First-principles data

a single Bi adatom at an A step (with a square microfacet) of Hf(0001)
functional: transition-state theory on r²SCAN+rVV10 with PBEsol's prefactor
remark: this method missed its lab check on barriers; the program warned about an electronic state; the slab's magnetism may be an artefact
hopping rate per path along the step edge, at its foot, at 25 °C: 1.7e+08 s⁻¹
hopping rate per path along the step edge, at its foot, at 100 °C: 9.8e+08 s⁻¹
hopping rate per path along the step edge, at its foot, at 250 °C: 7.3e+09 s⁻¹
hopping rate per path along the step edge, at its foot, at 400 °C: 2.2e+10 s⁻¹

antipolar orthorhombic (Pbca) HfO2 with La on 6.25% of the cation sites and compensating vacancies on 1.56% of the O sites, with the dopants filling adjacent cation planes in turn, normal to the polar phase's b axis, stress-free, Hf30La2O63 cell
functional: r²SCAN+rVV10
cell volume divided by the number of cation sites: 33.58 Å³

amorphous Ga-Zn oxide (Ga:Zn = 5:1), Zn atom (bonded to 4 O; 3.58 Å from the defect) at an O vacancy holding one H (charge +1; as H on metal; the missing O was bonded to 3 Ga; nearest metals Ga at 1.9 Å, Ga at 2.0 Å, Ga at 2.1 Å, Ga at 3.0 Å and Ga at 3.5 Å)
functional: DFT-r2SCAN
remark: such values missed their lab check; a learned potential made the glass
⁶⁷Zn quadrupole coupling constant (C_Q): -26.7 MHz
asymmetry parameter η of the electric field gradient tensor: 0.48

beta-Si3N4, (Hf_Si + P_Si) complex, charge -1, atom: P with 3 N at 1.62 to 1.71 Å and 2 Si at 2.47 Å, part of the defect
functional: PBEsol ΔSCF on r²SCAN geometries
remark: such values missed their lab check, which had only other elements
ΔE_B(P 2p) relative to P_Si (q = +1): -3.51 eV

amorphous In-Zn-O with In:Zn = 5:1, O atom (neighbours Zn at 1.97 Å (which has 4 O), In at 2.12 Å (6 O), In at 2.21 Å (6 O), In at 2.29 Å (3 O); 3.16 Å from the defect) at an O vacancy (charge 0; the missing O was bonded to 3 In; nearest metals In at 1.6 Å, In at 1.9 Å, In at 2.1 Å, In at 3.6 Å and In at 3.6 Å)
functional: HSE06 on r²SCAN geometries
remark: such values missed their lab check; a learned potential made the glass; the sign means little, as η is near 1
¹⁷O C_Q: -2.15 MHz
asymmetry parameter η of the electric field gradient tensor: 0.89

4H-SiC, Fe_Si center, at a hexagonal (h) Si lattice site, total spin moment 5 μB in the -1 charge state and 4 μB in the -2 charge state
functional: r²SCAN + one-dimensional multiphonon theory with HSE06 coupling
remark: one charge would lose its carrier to a band; such values missed their lab check badly, and real capture can be far faster
electron capture cross-section σ_n at room temperature via direct multiphonon emission, defect charge q = -1 before capture: 8e-20 cm²

α-cristobalite SiO2(101) with 4.9 single silanols per nm², band of the C-C stretch of CH2 bonded to two C (mixed with the bend of CH bonded to two C and Ir; 2 modes per cell) at the reacting site after the step O-H* + Ir(MeCp)(chd) → O-Ir(chd)* + MeCpH (chd = 1,3-cyclohexadiene), 1.6 nm² cell
functional: r²SCAN+rVV10
remark: such values missed their lab check in r2SCAN+rVV10; the product may have lower forms
harmonic wavenumber of the lowest mode in the band: 859 cm-1
upper end of the band's harmonic frequency range: 884 cm-1
harmonic frequency (E ⊥ surface): 877 cm-1
harmonic wavenumber ν̃ probed by an in-plane electric field: 872 cm-1

gas-phase ion-pair formation e⁻ + Cr(CO)4(PMe3) → Cr(CO)3(PMe3)⁻ + CO⁺ + e⁻
functional: PBE0-D3(BJ)//ωB97X-D3(BJ)
remark: not checked against measurements; a ground state's spin is unsure
thermochemical reaction threshold ΔE(0 K): 14.85 eV